First-principles data

At the r2SCAN level, ordered IrSn0.5Ge0.5 (space group P-3m1, trigonal) (4 + 4 superlattice) shows a V/N of 18 Å³ per atom. At the PBEsol level, CaAsH (space group R3m, rhombohedral) shows a V/N of 18 Å³ per atom. According to PBEsol, InSnCu2 (space group P-3m1, trigonal) (4 + 4 superlattice) has a near-Fermi-level density of states (DOS, window half-width ≈ 0.4 eV) of 0.356 states/eV per atom. At the PBEsol level, A15 Ti3Pd shows a near-Fermi-level density of states (DOS, window half-width ≈ 0.4 eV) of 1.316 states/eV per atom. At the vdW-DF-cx level, TaWRu4In2 (space group R-3m, rhombohedral) (1 + 1 superlattice) shows a near-Fermi-level density of states (DOS, window half-width ≈ 0.4 eV) of 0.823 states/eV per atom. According to MS0, GaVO4 (space group I-4, tetragonal) (remark: doubtful: it includes the strain energy of another functional's geometry) has a formation energy of -2.3 eV per atom. At the RPA@r2SCAN level, rock-salt InP (space group Fm-3m, cubic) shows a formation energy of -0.1 eV per atom. Measurements on InP (F-43m) find a formation enthalpy of -88.7 kJ/mol (298 K). At the r2SCAN level, AgPtB (space group P-3m1, trigonal) (4 + 4 superlattice) shows a formation energy of 0.3 eV per atom. According to TASK, a sheet of PbAt2 (two layers, turned 180°, At over Pb) has an EA of 3.0 eV. According to PBEsol, TaRu2In (space group Fm-3m, cubic) has a formation energy of -0.3 eV per atom. At the SG4 level, Mo2W2Ir2PtAg (space group Pm) (2 + 2 superlattice) shows a formation energy of -0.1 eV per atom. According to PBEsol, AgCu (space group R-3m, rhombohedral) has a near-Fermi-level density of states (DOS, window half-width ≈ 0.4 eV) of 0.285 states/eV per atom. According to HSE06, PdAg2Au2 (space group Pmmn, orthorhombic) (2 + 2 superlattice) (remark: doubtful: it includes the strain energy of another functional's geometry) has a formation energy of -0.1 eV per atom. According to SCAN, Cu4Ge2Se3S3 (space group Pmm2, orthorhombic) (1 + 1 superlattice) (remark: doubtful: it includes the strain energy of another functional's geometry) has a formation energy of -0.3 eV per atom. At the mBEEF level, IrRhCo8 (space group P2/m, monoclinic) (1 + 1 superlattice) shows a magnetic moment of 1.6 μB/atom. At the vdW-DF-C09 level, HfZr2N (space group Cmc21) shows a near-Fermi-level density of states (DOS, window half-width ≈ 0.4 eV) of 0.676 states/eV per atom. According to PBEsol, Ni2CuAl3 (space group Cmmm) has a lattice parameter a of 4.082 angstrom, a b-axis lattice constant of 12.27 angstrom, a unit-cell edge length c of 2.893 angstrom, a mass density of 6.003 g/cm³, an average nearest-neighbour interatomic distance of 2.481 angstrom and a mean bond length at the Ni site for 8-fold coordination of 2.492 angstrom. At the PBEsol level, Mg2Cd2SSe3 (space group Cm, monoclinic) shows a calculated E_gap of 1.3 eV. At the LDA level, Pd6AlIn (space group R-3m) (2 + 2 superlattice) (remark: doubtful: it includes the strain energy of another functional's geometry) shows a formation energy of -0.5 eV per atom. At the PBEsol level, CoAlSi (space group P4/nmm) shows a V/N of 13 Å³ per atom. At the PBEsol+DMFT level, CuPtCo2O4 (space group P2/m, monoclinic) (1 + 1 superlattice) shows a maximum dynamically screened moment of a d shell in the paramagnetic state of 0.221 μ_B, a maximum equal-time d-shell moment of 1.109 μ_B and a quasiparticle mass enhancement of 1.172. According to PBEsol, MgCdY6Al4 (space group P4/mmm, tetragonal) (2 + 2 superlattice) has a near-Fermi-level density of states (DOS, window half-width ≈ 0.4 eV) of 0.586 states/eV per atom. At the PBEsol level, ScSe (space group P63/mmc, hexagonal) shows a formation energy of -1.7 eV per atom. At the LDA level, Heusler FeCo2Ge (space group Fm-3m, cubic) shows a near-Fermi-level density of states (DOS, window half-width ≈ 0.4 eV) of 1.049 states/eV per atom, a spin polarisation of the electronic states near the Fermi level of -64.37 % and a largest local spin magnetic moment μ_spin of 2.891 μ_B.